Computed values

* wurtzite ZnO (space group P63mc), Ag on Zn's site next to Sn on Zn's site: DFT (r2SCAN) minimum energy found with respect to the nearest pair for charge +1 and defect–defect distance 4.56 Å 0.33 eV
* tetragonal Cu2BeSiTe4 (space group I-42m), (001) face, a half layer of Cu termination above 2 Te: r2SCAN+rVV10 specific surface energy 0.62 J/m2
* Ni2VSn (space group C2/m), (10-1) surface, ending in half a plane of Ni over VSn: DFT (r2SCAN) average surface stress (fxx + fyy)/2 (positive in tension) 0.5 N/m
* Cu2S (space group P43212), Zn on Cu's site: hybrid DFT (HSE06) transition level ε(+/0) measured from the VBM 1.72 eV, transition level ε(+/0) measured down from the CBM 0.02 eV
* tetragonal Ca3Cu2O4I2 (space group I4/mmm): r2SCAN+rVV10 mean atomic volume 17.5 A^3/atom
* monoclinic C8H7KO2S (space group P2_1/c), H-site vacancy, site 4e at 0.34 0.21 0.29, in equilibrium with the phases into which the crystal would decompose: r2SCAN+rVV10 with HSE06 band edges formation energy (charge +1, Fermi level at VBM) -0.15 eV, formation energy (charge 0, Fermi level at VBM) 1.76 eV, formation energy (charge -1, Fermi level at VBM) 5.53 eV
* orthorhombic La2PdCu (space group Amm2), (011) face, La termination above Cu: DFT (r2SCAN) work function 2.34 eV
* Mg2CdO3 (space group Cc), (010) surface, ending in MgCdO over O: DFT (r2SCAN) calculated E_gap at the surface 1.97 eV
* triclinic SrCaCo(PO4)2 (space group P-1), (010) face, O termination above O (out of PO), a half layer of O, P (out of PO) and Co: r2SCAN+U energy of filled surface states above the top of the valence band 0.47 eV, average surface stress (fxx + fyy)/2 (positive in tension) -0.3 N/m
* orthorhombic lanthanum yttrium oxide (space group Ibca), (111) face, 2 O termination above O, from the bulk band edges: DFT (r2SCAN) conduction band minimum below the vacuum level 1.29 eV
* tetragonal CoPt4 (space group I4/mmm), (001) face, Pt termination above Pt and Co: DFT (r2SCAN) average surface stress (fxx + fyy)/2 (positive in tension) 3.6 N/m
* tetragonal calcium chromate (space group I4_1/amd), Cr-site vacancy: hybrid DFT (HSE06) transition level ε(2+/+) measured from the VBM 0.28 eV, transition level ε(2+/+) measured down from the CBM 3.41 eV, transition level ε(+/0) measured from the VBM 2.60 eV, transition level ε(+/0) measured down from the CBM 1.09 eV
* trigonal FeCoAl (space group P3m1), (0001) face, Al termination above Co: DFT (r2SCAN) work function 4.09 eV
* cubic Cu6InO8 (space group Fm-3m), neutral O-site vacancy, O-rich: DFT (r2SCAN) formation enthalpy 2.42 eV
* orthorhombic Zr3AsN (space group Cmcm), (100) face, Zr3AsN termination above Zr3AsN: DFT (r2SCAN) work function 3.22 eV
* monoclinic HgZn2Se3 (space group Cc), (101) face, Se termination above HgZn2Se, from the bulk band edges: r2SCAN+rVV10 conduction band minimum below the vacuum level 4.83 eV
* Sr2Mn2O5 (space group Pbam), (110) surface, ending in MnO over Sr, from the bulk band edges: hybrid DFT (HSE06) IP 5.00 eV
* tetragonal Ag2AuSiS4 (space group I-42m), (001) face, a half layer of Ag termination above 2 S: DFT (r2SCAN) average surface stress (fxx + fyy)/2 (positive in tension) 0.3 N/m
* monoclinic ordered Sr0.2Ca0.8Se (space group C2/m), (010) face, SrCa4Se5 termination above SrCa4Se5, from the bulk band edges: hybrid DFT (HSE06) conduction band minimum below the vacuum level 2.30 eV
* hexagonal BaHfSi3O9 (space group P-6c2), (0001) face, a half layer of BaHf termination above 3 O: DFT (r2SCAN) specific surface energy 1.90 J/m2
* rhombohedral K3Ag3As2 (space group R-3m), K-site vacancy, site 3a at 0 0 0: r2SCAN+rVV10 with HSE06 band edges transition level ε(0/-) measured from the VBM 0.08 eV, transition level ε(0/-) measured down from the CBM 1.56 eV
* monoclinic Be2Ge2AsP3 (space group C2), P antisite on the As site, in the growth that favours it most: r2SCAN with HSE06 band edges formation energy (charge 0, Fermi level at VBM) -0.04 eV
* polar orthorhombic hafnium oxide, interstitial Cu (Cu_i) diffusion, charge state +1: RPA+ on r2SCAN's orbitals (remark: this method missed its lab check) barrier height for migration in the [0 0 1] direction 1.15 eV
* orthorhombic distrontium silicide (space group Pnma), Sr-site Y, site 4c at 0.15 0.25 0.58: hybrid DFT (HSE06) (remark: further charges may be stable) transition level ε(+/0) measured from the VBM 0.82 eV, transition level ε(+/0) measured down from the CBM 0.00 eV
* monoclinic BaSrCa2Se4 (space group P2/m), (111) face, BaSrCa2Se4 termination above BaSrCa2Se4, from the bulk band edges: r2SCAN+rVV10 IP 4.70 eV
* monoclinic Zr2TaC2 (space group C2/c), (10-1) face, Zr2TaC2 termination above Zr2TaC2: DFT (r2SCAN) specific surface energy 1.99 J/m2
* Mg2(BO3)F (space group Pnma), interstitial F: r2SCAN with HSE06 band edges (remark: further charges may be stable) ZPL (e⁻ capture at q = 0) 4.01 eV, E_rel (e⁻ capture at q = 0) 1.86 eV, mean phonon energy of the q → q − 1 electron-capture transition with q = 0 92 meV, lower bound to the Huang-Rhys S factor for electron capture at a centre in charge state 0 20.3, classical barrier for nonradiative electron capture in the 0 charge state 0.62 eV, PL peak position for radiative electron capture by the 0 charge state 2.15 eV
* BaCa2Si3O9 (space group P-1), (001) surface, ending in O over 2 O, from the bulk band edges: hybrid DFT (HSE06) conduction band minimum below the vacuum level 0.12 eV
* monoclinic Bi2TeO6 (space group P2_1/c), Bi-site Sn, in equilibrium with the phases into which the crystal would decompose: r2SCAN with HSE06 band edges defect formation energy at mid-gap 2.43 eV
* trigonal Sr3Al3Ge2SbO14 (space group P321), O-site vacancy, site 2d at 1/3 2/3 0.82, in the growth that favours it most: r2SCAN with HSE06 band edges (remark: further charges may be stable) defect formation energy at mid-gap 0.87 eV
* orthorhombic Ba3Sn5 (space group Cmcm), (110) face, Sn termination above Sn and 2 Ba: DFT (r2SCAN) work function 2.93 eV
* pseudocubic Si3P4 (space group P-43m), (100) face, a half layer of Si termination above 2 P, from the bulk band edges: DFT (r2SCAN) IP 5.31 eV